Simulation summary

* Ga₃Ag₂Sr [P6/mmm]: PET-OMAD-S (machine-learned potential) volume 19.6 Å³/atom
* Ga₃Ca₃Si₂SbO₁₄ [P321], -1.5% biaxial strain in the (0001) plane: DFT (PBEsol) mean electron mass 0.46 m_e
* C7H5P [Pc], at 1.5 GPa: HSE06+D3 volume 10.8 Å³/atom
* double perovskite calcium magnesium tungstate: DFT (PBEsol) energy of formation -2.87 eV/atom